r²SCAN predicts that an O atom (bonded to 2 Ga and 1 Zn; 2.87 Å from the defect) at an O vacancy holding one H (charge -1; as H on metal; the missing O was bonded to 1 In, 2 Ga and 1 Zn; nearest metals Zn at 1.8 Å, In at 2.2 Å, Ga at 2.4 Å, Ga at 3.1 Å and Zn at 3.4 Å) in amorphous In-Ga-Zn-O (In:Ga:Zn = 1:2:1) (remark: not checked against measurements; a learned potential made the glass; it may ionize in a larger cell; metals trap two of the electrons, and in HSE06 such forms are almost never as stable as charge +1; without the cell's charged background, about 0.2 eV higher per unit of positive charge; with the core hole its sign may differ) has an initial-state O 1s binding-energy shift (relative to its element's mean in the defect-free film) of 0.26 eV and an initial-state O 1s binding-energy shift (relative to the same atom without the defect) of 0.17 eV.

r2SCAN+rVV10 predicts that wz-GaN with a cation-site Yb concentration of 16.7% (zero external stress, random alloy modelled by one Ga40Yb8N48 SQS) has a mean Born effective charge of Ga (perpendicular to c) of 2.67 e, a mean Born effective charge of Ga (along c) of 2.77 e, a mean Born effective charge of Yb (perpendicular to c) of 2.93 e, a mean Born effective charge of Yb (along c) of 3.27 e, a mean Born effective charge of N (perpendicular to c) of -2.71 e and a mean Born effective charge of N (along c) of -2.86 e.

ωB97X-D3(BJ) gives gaseous TiCl3⁺ (singlet, cation of: titanium trichloride) a Hirshfeld charge on the Ti atom of 0.81 e and a Hirshfeld charge on each Cl atom of 0.06 e.

r2SCAN+rVV10 predicts that HfO2 (polar orthorhombic Pca2₁) doped with Ba on 9.38% of the cation sublattice and charge-balanced by vacancies on 4.69% of O sites (zero external stress, single Hf29Ba3O61 SQS cell, concerted ferroelectric switching by O migration across the cation layers via Pbcm) (remark: not checked against measurements; a more distorted form of the stress-free polar phase is lower; includes an atom's hop to another site) has a switching barrier of 101.8 meV per formula unit, an energy of the reversed state relative to the start, with the dopants left in place of -63.8 meV per formula unit and a spontaneous polarization (half the charge switched along c) of 64.7 μC/cm².

r2SCAN+rVV10 predicts that polar orthorhombic (Pca21) HfO2 with Ti on 6.25% of the cation sites ((111) film at +1% biaxial strain, one quasi-random Hf30Ti2O64 cell) has a density of 10.115 g/cm³ and an effective polar phonon frequency of 289 cm-1.

HSE06 on r2SCAN geometries predicts that an H atom (neighbours Ga at 1.75 Å (which has 4 O); nearest O at 2.03 and 2.21 Å) at interstitial H (charge 0; as H on metal; nearest metals Ga at 1.8 Å, Ga at 2.2 Å, Ga at 2.6 Å, Ga at 2.8 Å and Ga at 3.4 Å) in amorphous Ga2O3 (remark: a learned potential made the glass; this form is never the stable one in HSE06) has an isotropic ¹H hyperfine coupling of 929 MHz, a principal ¹H hyperfine value (smallest in size) of 921 MHz, a principal ¹H hyperfine value (middle in size) of 929 MHz and a principal ¹H hyperfine value (largest in size) of 938 MHz.

LC-ωPBE-D3(BJ)/SMD//B3LYP-D4 gives the aqueous oxidation of the Ge-H bond of GeH(GeH3)(OH)-H (a cluster model of germanium) by H2O2 (3 further explicit waters, etchant at 1 mol/L, one-step oxidation) (remark: this method missed its lab check) a Gibbs energy of the reactant complex relative to the separated reactants (25 °C) of 24.1 kJ/mol, a Gibbs energy of the transition state relative to the separated reactants (Ge-O forms, H-O forms, Ge-H breaks, O-O breaks and 4 H transfers, 25 °C) of 183.9 kJ/mol and a Gibbs energy of the product complex relative to the separated reactants (25 °C) of -364.4 kJ/mol.

transition-state theory on ωB97M(2)//PBE0-D3(BJ) predicts that the gas-phase reaction PH2(NHMe) → PH + MeNH2 (remark: not checked against measurements; the products need a change of spin) has a log10 of the high-pressure rate constant in s⁻¹ (200 °C) of -12.8, a log10 of the high-pressure rate constant in s⁻¹ (300 °C) of -8.3 and a log10 of the high-pressure rate constant in s⁻¹ (400 °C) of -5.1.

r²SCAN predicts that an O atom (of a hydroxyl; neighbours Zn at 1.94 Å (which has 4 O), Zn at 2.12 Å (4 O), In at 2.32 Å (5 O); H at 0.995 Å; 0.99 Å from the defect) at interstitial H (charge -1; as a hydroxyl; nearest metals Zn at 2.3 Å, Zn at 2.4 Å, Ga at 3.0 Å, In at 3.0 Å and Zn at 3.0 Å) in a-InGaZnO4 (low density, 5.53 g/cc) (remark: such values missed their lab check; a learned potential made the glass; metals trap two of the electrons, and in HSE06 such forms are almost never as stable as charge +1; includes a lasting rearrangement of the glass; the sign means little, as η is near 1) has a quadrupole coupling C_Q of ¹⁷O of -4.64 MHz and a field-gradient asymmetry η of 0.93.

r²SCAN gives a substitutional Al impurity at the Ge site (Al_Ge) in rutile GeO2 (P42/mnm, #136) (defect charge of -1) an on-site force constant of Al (softest direction) of 15.5 eV/Å², an on-site force constant of Al (intermediate direction) of 18.1 eV/Å² and an on-site force constant of Al (stiffest direction) of 27.1 eV/Å².

scalar-relativistic MP2 predicts that an isolated neutral Si–Ta atom pair (unrestricted formalism, lowest electronic state obtained) (remark: less sure, as one determinant describes the pair poorly; unlike r2SCAN's) has a net number of unpaired spins (1.8 Å apart) of 1.

LAK + Landauer transport gives Si substituting for Ni at the Σ3 (112)[1-10] symmetric tilt grain boundary in CsCl-type NiAl (solute coverage 4.98 atoms/nm²) (remark: the same calculation in r2SCAN missed its lab check on pure metals' clean boundaries; the solute changed the boundary's structure; may not be converged) a specific resistance added to the clean boundary's of 0.549 fΩ m², a specific resistance of 0.855 fΩ m², a mean electron reflection probability of 47.2 % and a Landauer conductance per area of 0.5523 ×10¹⁵ S/m².

HSE06 ΔSCF on r2SCAN+rVV10 geometries gives a Cl atom (in ClMoO2; bonded to Mo) of the adsorbed product of the step O-H* + MoO2Cl2 → O-MoO2Cl* + HCl on Si(100)-(2×1), with one OH and one H on each dimer, and every OH on the same side of the row (coverage 0.85 per nm²) (remark: its lab check passed, but had no case like this; the product may have lower forms; less sure, as electrons probably drifted into a level that the hole pulls down) a core-level Cl 2p3/2 binding energy (from the vacuum level of the adsorbate-free surface, calibrated to one measured line) of 204.14 eV.

PBEsol gives antipolar Pbca-Hf0.5Zr0.5O2 with 12.5% of the host cations replaced by bismuth and 3.12% of the oxygen sites left vacant to compensate (zero external stress, random alloy modelled by one Hf14Zr14Bi4O62 SQS) (remark: not checked against measurements) a shortest edge of the pseudocubic cell of 5.063 Å, a middle edge of the pseudocubic cell of 5.133 Å and a longest edge of the pseudocubic cell of 5.272 Å.

rev-vdW-DF2//r2SCAN+rVV10 gives tetrakis(dimethylamido)hafnium adsorbed on a full inhibitor layer of methanesulfonic acid (bound by MeSO3H + OH* → CH3SO3* + H2O; 3.4 per nm²), less one molecule per cell, on a-SiO2 (4.1 OH/nm²) (A = 1.45 nm² per cell) (remark: not checked against measurements; one patch of a glass that a learned potential made; the slab has a lower form) a molecular adsorption energy (negative if bound) of -0.66 eV.

r2SCAN+rVV10 predicts that antipolar Pbca Hf0.5Zr0.5O2 co-doped with 6.25% Al and 3.12% Ge on the cation sublattice and charge-compensated by 1.56% vacancies on the O sublattice (zero external stress, random alloy modelled by one Zr15Hf14Al2GeO63 SQS) has a volume per cation site of 32.69 Å³.

TASK on r2SCAN geometries predicts that 4H-SiC (space group P6₃mc) in which As replaces 2.78% of the Si atoms (1.3×10²¹ cm⁻³) (periodically repeated neutral dopants, k site coordinated by 4 C, r2SCAN lattice constants of the pristine host, site symmetry 3m, no SOC) (remark: the same calculation in HSE06 missed its lab check; another form is close in energy, and other methods may prefer it) has a Fermi level above the valence band edge of 3.292 eV, an optical effective mass of the electrons of 0.452 m_e and a unscreened plasma energy of 2.03 eV.

r²SCAN gives a Zn atom (bonded to 4 O at 1.98 to 2.11 Å) in In-Zn-O in the amorphous phase (In:Zn at. ratio 1:3) (non-defective cell, melt-quench realization 1) (remark: such values missed their lab check; a learned potential made the glass) a quadrupole coupling C_Q of ⁶⁷Zn of -20.6 MHz and a field-gradient asymmetry η of 0.78.

r2SCAN ΔSCF on r2SCAN+rVV10 geometries gives a Si atom (bonded to 3 C and Cl) of intact adsorbed SiMe3Cl on clean monoclinic HfO2(-111) surface (surface coverage 0.76 nm⁻²) (remark: not checked against measurements; at best metastable, as a reacted form is lower) a core-level Si 2p3/2 binding-energy shift (relative to Si bonded to 3 C and Cl in gaseous SiMe3Cl) of -0.06 eV, an initial-state part of the Si 2p3/2 shift (relative to Si bonded to 3 C and Cl in gaseous SiMe3Cl) of 1.02 eV and a final-state (screening) part of the Si 2p3/2 shift (relative to Si bonded to 3 C and Cl in gaseous SiMe3Cl) of -1.08 eV.

harmonic transition-state theory on RPBE//rev-vdW-DF2 predicts that the reaction Rh(Me-amd)(CO)2* → Rh(CH3NC(CH2)NCH3)(CO)2* + H* on Si-terminated MnP-type RhSi(011) (axes b < a < c) (Me-amd: N,N'-dimethylacetamidinate) has a log10 of the forward rate constant in s⁻¹ (200 °C) of -2.5, a log10 of the forward rate constant in s⁻¹ (300 °C) of -0.1, a log10 of the forward rate constant in s⁻¹ (400 °C) of 1.6, a log10 of the backward rate constant in s⁻¹ (300 °C, per site at unit coverages) of 3.1 and a log10 of the reaction probability per collision from the gas (300 °C) of -6.4.

ωB97M-V//ωB97X-D3(BJ) predicts that the ligand-exchange pathway from MoO2Cl2 + Si2H6 to MoH(O)2Cl + SiH3SiH2Cl in the gas phase (remark: not checked against measurements) has an activation enthalpy at 298 K (from separated reactants, singlet path) of 107.3 kJ/mol.

HSE06 gives a substitutional Sn impurity at the Zn site (Sn_Zn) in ZnO (charge +1, spin 1/2, about C3v symmetry, nucleus: Zn with 4 O at 1.94 to 2.04 Å, 3.32 Å from the atom with the most spin, mean of 6 alike) (remark: probably depends on the cell's size; the isotropic part lacks core polarization) an isotropic ⁶⁷Zn hyperfine coupling a of 18.7 MHz and an axial ⁶⁷Zn hyperfine coupling b (A∥ = a + 2b) of 0.26 MHz.

HSE06 on r2SCAN+rVV10 geometries gives monolayer MoS2 on a polar monolayer of CuInP2S6 (2×2 on 1×1 cells, the polar layer strained to fit, as the polar layer's dipole switches from away from MoS2 to toward it) (remark: not checked against measurements) a change in the valence band offset (MoS2's edge minus the polar layer's) of -0.481 eV, a change in the conduction band offset (MoS2's edge minus the polar layer's) of -0.535 eV and a change in the mean electrostatic potential at MoS2's atoms relative to the polar layer's of 0.501 V.

vdW-DF2 predicts that RuO4 adsorbed on bare RuAl(110) (coverage 1.00 per nm², reacted: split into RuO2 (on Al and Ru) and 2 × O (on Al and Ru), 2 Ru-O bonds opened) (remark: the same calculation in r2SCAN+rVV10 missed its lab check; other products may be lower) has a reactive adsorption energy from the gas (negative if exothermic) of -5.92 eV.